DFT results

Formula & System & Functional & Remark & Result \\
\hline
amorphous InGaZnO4 & O atom (neighbours Ga at 1.92 Å (which has 5 O), Zn at 1.97 Å (4 O), Zn at 2.06 Å (5 O), In at 2.18 Å (5 O)), defect-free, quenched sample 8 & LAK ΔSCF on r2SCAN geometries & not checked against measurements; a learned potential made the glass & core-level O 1s binding-energy shift (relative to its element's mean in the defect-free film) 0.06 eV \\
benzotriazole adsorbed on dried amorphous SiO2, with strained, exposed Si and 1.4 free OH per nm² & molecularly adsorbed at 0.69 per nm² & rev-vdW-DF2//r2SCAN+rVV10 & the same calculation in r2SCAN+rVV10 missed its lab check; one small patch, and a learned potential made the glass; the surface is metastable, as it has a lower form & adsorption energy (negative if bound) -1.62 eV \\